DFT results

Zr3PdPt2In2Ga (No. 38) by DFT (r2SCAN) -> per-atom electron population of the occupied Zr(4d) states 2.9, centroid of the occupied Zr 4d PDOS (EF = 0) -2.76 eV, per-atom electron population of the occupied Pd(4d) states 9.2, centroid of the occupied Pd 4d PDOS (EF = 0) -4.12 eV, per-atom electron population of the occupied Pt(5d) states 8.8, centroid of the occupied Pt 5d PDOS (EF = 0) -4.22 eV
Mg4AlB10 (No. 191) by DFT (r2SCAN) -> per-atom electron population of the occupied Al(3p) states 1.4, centroid of the occupied Al 3p PDOS (EF = 0) -8.32 eV, per-atom electron population of the occupied B(2p) states 2.9, centroid of the occupied B 2p PDOS (EF = 0) -4.25 eV
Ni2ZnAs (P21/c) by DFT (r2SCAN) -> per-atom electron population of the occupied As(4p) states 3.8, centroid of the occupied As 4p PDOS (EF = 0) -4.69 eV
LaNiGa (No. 12) by DFT (r2SCAN) -> per-atom electron population of the occupied La(5d) states 2.2, centroid of the occupied La 5d PDOS (EF = 0) -2.46 eV, per-atom electron population of the occupied La(4f) states 0.2, centroid of the occupied La 4f PDOS (EF = 0) -1.66 eV, per-atom electron population of the occupied Ni(3d) states 8.8, centroid of the occupied Ni 3d PDOS (EF = 0) -2.17 eV
Sc4Cu3In (No. 166) by DFT (r2SCAN) -> per-atom electron population of the occupied Sc(3d) states 1.9, centroid of the occupied Sc 3d PDOS (EF = 0) -1.82 eV, per-atom electron population of the occupied Cu(3d) states 9.7, centroid of the occupied Cu 3d PDOS (EF = 0) -3.26 eV, per-atom electron population of the occupied In(5s) states 1.3, centroid of the occupied In 5s PDOS (EF = 0) -6.12 eV
C14H14Cl2N4Pb (No. 13) by r2SCAN+rVV10 -> per-atom electron population of the occupied Pb(6s) states 2.0, occupied Pb 6s band centre relative to the VBM -5.64 eV, per-atom electron population of the occupied Pb(6p) states 1.0, occupied Pb 6p band centre relative to the VBM -2.53 eV, per-atom electron population of the occupied C(2p) states 2.8, occupied C 2p band centre relative to the VBM -5.15 eV
Rb3LaSm2S6 (No. 12) by r2SCAN+rVV10 -> per-atom electron population of the occupied S(3p) states 4.9, occupied S 3p band centre relative to the VBM -1.15 eV
Zr2TiV (No. 225) by DFT (r2SCAN) -> per-atom electron population of the occupied Zr(4d) states 3.2, centroid of the occupied Zr 4d PDOS (EF = 0) -1.38 eV, per-atom electron population of the occupied Ti(3d) states 2.9, centroid of the occupied Ti 3d PDOS (EF = 0) -0.96 eV, per-atom electron population of the occupied V(3d) states 3.8, centroid of the occupied V 3d PDOS (EF = 0) -1.33 eV
La6Ti3S14 (No. 143) by DFT (r2SCAN) -> per-atom electron population of the occupied La(5d) states 1.7, per-atom electron population of the occupied La(4f) states 0.2, occupied La 4f band centre relative to the VBM -2.88 eV, per-atom electron population of the occupied Ti(3d) states 2.6, occupied Ti 3d band centre relative to the VBM -3.32 eV, per-atom electron population of the occupied S(3p) states 4.6
C9H17NO2 (No. 2) by r2SCAN+rVV10 -> per-atom electron population of the occupied C(2p) states 2.9, occupied C 2p band centre relative to the VBM -4.31 eV, per-atom electron population of the occupied H(1s) states 0.7, occupied H 1s band centre relative to the VBM -4.83 eV, per-atom electron population of the occupied O(2p) states 4.7, occupied O 2p band centre relative to the VBM -2.35 eV
Zr4Nb2Al3C3 (No. 15) by DFT (r2SCAN) -> per-atom electron population of the occupied C(2p) states 3.2, centroid of the occupied C 2p PDOS (EF = 0) -3.59 eV
La2ScCu3Ge4 (No. 115) by DFT (r2SCAN) -> per-atom electron population of the occupied Cu(3d) states 9.7, centroid of the occupied Cu 3d PDOS (EF = 0) -3.38 eV, per-atom electron population of the occupied Ge(4s) states 1.4, centroid of the occupied Ge 4s PDOS (EF = 0) -8.55 eV, per-atom electron population of the occupied Ge(4p) states 3.1, centroid of the occupied Ge 4p PDOS (EF = 0) -2.69 eV
AgMgVO4 (No. 82) by DFT (r2SCAN) -> per-atom electron population of the occupied Ag(4d) states 9.9, occupied Ag 4d band centre relative to the VBM -1.33 eV, per-atom electron population of the occupied V(3d) states 3.0, occupied V 3d band centre relative to the VBM -3.92 eV, per-atom electron population of the occupied O(2p) states 5.0, occupied O 2p band centre relative to the VBM -2.94 eV
MnNiP (No. 62) by DFT (r2SCAN) -> per-atom electron population of the occupied Mn(3d) states 5.7, centroid of the occupied Mn 3d PDOS (EF = 0) -3.00 eV, per-atom electron population of the occupied Ni(3d) states 8.9, centroid of the occupied Ni 3d PDOS (EF = 0) -2.68 eV, per-atom electron population of the occupied P(3p) states 4.0, centroid of the occupied P 3p PDOS (EF = 0) -5.47 eV
La2Ni12P5 (P21/m) by DFT (r2SCAN) -> per-atom electron population of the occupied La(5d) states 2.4, centroid of the occupied La 5d PDOS (EF = 0) -3.21 eV, per-atom electron population of the occupied La(4f) states 0.2, centroid of the occupied La 4f PDOS (EF = 0) -2.10 eV, per-atom electron population of the occupied Ni(3d) states 8.8, centroid of the occupied Ni 3d PDOS (EF = 0) -2.21 eV
IrNb3Te6 (No. 182) by DFT (r2SCAN) -> per-atom electron population of the occupied Ir(5d) states 8.1, centroid of the occupied Ir 5d PDOS (EF = 0) -3.36 eV, per-atom electron population of the occupied Nb(4d) states 4.4, centroid of the occupied Nb 4d PDOS (EF = 0) -2.61 eV, per-atom electron population of the occupied Te(5s) states 1.7, centroid of the occupied Te 5s PDOS (EF = 0) -12.16 eV
LaNi4Pd (Cmmm) by DFT (r2SCAN) -> per-atom electron population of the occupied Pd(4d) states 9.3, centroid of the occupied Pd 4d PDOS (EF = 0) -3.38 eV
C4H10N14O3 (No. 2) by r2SCAN+rVV10 -> per-atom electron population of the occupied C(2p) states 2.2, occupied C 2p band centre relative to the VBM -5.94 eV, per-atom electron population of the occupied H(1s) states 0.4, occupied H 1s band centre relative to the VBM -7.34 eV, per-atom electron population of the occupied O(2p) states 4.2, occupied O 2p band centre relative to the VBM -3.82 eV
CeRuH4 (No. 63) by DFT (r2SCAN) -> per-atom electron population of the occupied H(1s) states 1.1, centroid of the occupied H 1s PDOS (EF = 0) -5.97 eV
C22H24Er2O16 (No. 2) by r2SCAN+rVV10 -> per-atom electron population of the occupied Er(5d) states 1.2, occupied Er 5d band centre relative to the VBM -3.96 eV, per-atom electron population of the occupied H(1s) states 0.6, occupied H 1s band centre relative to the VBM -5.34 eV, per-atom electron population of the occupied C(2p) states 2.6, occupied C 2p band centre relative to the VBM -4.49 eV
CsLiBaF4 (No. 63) by DFT (r2SCAN) -> per-atom electron population of the occupied Cs(5p) states 5.9, occupied Cs 5p band centre relative to the VBM -4.59 eV, per-atom electron population of the occupied Ba(5p) states 5.9, occupied Ba 5p band centre relative to the VBM -9.12 eV, per-atom electron population of the occupied F(2p) states 5.8, occupied F 2p band centre relative to the VBM -0.95 eV
Na2LiInSb2 (No. 72) by r2SCAN+rVV10 -> per-atom electron population of the occupied In(5s) states 1.1, occupied In 5s band centre relative to the VBM -6.05 eV, per-atom electron population of the occupied In(5p) states 2.0, per-atom electron population of the occupied Sb(5s) states 1.6, occupied Sb 5s band centre relative to the VBM -8.69 eV, per-atom electron population of the occupied Sb(5p) states 4.2
Ta4AlC2 (No. 63) by DFT (r2SCAN) -> per-atom electron population of the occupied Ta(5d) states 3.9, centroid of the occupied Ta 5d PDOS (EF = 0) -3.33 eV, per-atom electron population of the occupied Al(3p) states 2.3, centroid of the occupied Al 3p PDOS (EF = 0) -3.34 eV, per-atom electron population of the occupied C(2p) states 3.3, centroid of the occupied C 2p PDOS (EF = 0) -4.82 eV
La2Ga3Si (Fmmm) by DFT (r2SCAN) -> per-atom electron population of the occupied Ga(4p) states 2.2, centroid of the occupied Ga 4p PDOS (EF = 0) -2.72 eV, per-atom electron population of the occupied Si(3p) states 2.8, centroid of the occupied Si 3p PDOS (EF = 0) -3.00 eV
Co2Ir (No. 71) by DFT (r2SCAN) -> per-atom electron population of the occupied Co(3d) states 7.7, centroid of the occupied Co 3d PDOS (EF = 0) -2.98 eV, per-atom electron population of the occupied Ir(5d) states 8.1, centroid of the occupied Ir 5d PDOS (EF = 0) -3.53 eV
Cu7P12S9Cl7 (No. 186) by DFT (r2SCAN) -> per-atom electron population of the occupied Cu(3d) states 9.7, occupied Cu 3d band centre relative to the VBM -1.76 eV, per-atom electron population of the occupied P(3p) states 3.2, per-atom electron population of the occupied S(3p) states 4.2, per-atom electron population of the occupied Cl(3p) states 5.6, occupied Cl 3p band centre relative to the VBM -3.30 eV
CaTiMo(PO4)3 (R3c) by r2SCAN+U -> per-atom electron population of the occupied Ti(3d) states 1.9, occupied Ti 3d band centre relative to the VBM -5.57 eV, per-atom electron population of the occupied Mo(4d) states 4.0, occupied Mo 4d band centre relative to the VBM -2.81 eV, per-atom electron population of the occupied P(3p) states 1.0, occupied P 3p band centre relative to the VBM -6.86 eV
TmIr2 (Fd-3m) by DFT (r2SCAN) -> per-atom electron population of the occupied Tm(5d) states 2.1, centroid of the occupied Tm 5d PDOS (EF = 0) -3.11 eV, per-atom electron population of the occupied Ir(5d) states 7.9, centroid of the occupied Ir 5d PDOS (EF = 0) -3.17 eV
Ni3GeSe5 (No. 10) by DFT (r2SCAN) -> per-atom electron population of the occupied Se(4p) states 4.4, centroid of the occupied Se 4p PDOS (EF = 0) -4.30 eV
ZrSi64 (No. 215) by DFT (r2SCAN) -> per-atom electron population of the occupied Zr(4d) states 3.7, centroid of the occupied Zr 4d PDOS (EF = 0) -3.34 eV, per-atom electron population of the occupied Si(3p) states 2.8, centroid of the occupied Si 3p PDOS (EF = 0) -4.47 eV
TiNbFe4 (No. 216) by DFT (r2SCAN) -> per-atom electron population of the occupied Ti(3d) states 2.8, centroid of the occupied Ti 3d PDOS (EF = 0) -2.10 eV, per-atom electron population of the occupied Nb(4d) states 4.4, centroid of the occupied Nb 4d PDOS (EF = 0) -2.68 eV, per-atom electron population of the occupied Fe(3d) states 6.7, centroid of the occupied Fe 3d PDOS (EF = 0) -2.75 eV
Ba2MnTiO6 (No. 166) by r2SCAN+U -> per-atom electron population of the occupied O(2p) states 5.1, occupied O 2p band centre relative to the VBM -2.15 eV